First-principles data

LiIn(CO3)2 (space group R-3, #148)
functional: r²SCAN
electron density-of-states effective mass: 1.4 m_e
effective density of states at the conduction band edge at 300 K: 4e+19 cm^-3
gap to the next-higher conduction band: 1.74 eV
effective hole mass: 3.2 m_e
hole DOS effective mass: 16 m_e
effective DOS N_v (T = 300 K): 1.6e+21 cm^-3

inverse spinel nickel manganite (space group Imma, #74)
functional: r2SCAN+U
electron density-of-states effective mass: 1.5 m_e
effective density of states at the conduction band edge at 300 K: 4.6e+19 cm^-3
energy separation to the next conduction band of the same spin: 0.00 eV
opposite-spin CB edge relative to the overall CB minimum: 1.31 eV
effective hole mass: 3.4 m_e
hole DOS effective mass: 2.9 m_e

Eu2Si5N8 (space group Pmn2_1, #31)
functional: r²SCAN
electron density-of-states effective mass: 1.6 m_e
effective density of states at the conduction band edge at 300 K: 4.9e+19 cm^-3
energy separation to the next conduction band of the same spin: 0.11 eV
opposite-spin CB edge relative to the overall CB minimum: 0.73 eV
effective hole mass: 44 m_e
hole DOS effective mass: 17 m_e

RbScPuCl6 (space group P-31c, #163)
functional: r2SCAN+rVV10
electron density-of-states effective mass: 8.5 m_e
effective density of states at the conduction band edge at 300 K: 6.2e+20 cm^-3
energy separation to the next conduction band of the same spin: 0.00 eV
opposite-spin CB edge relative to the overall CB minimum: 0.28 eV
effective hole mass: 33 m_e
hole DOS effective mass: 18 m_e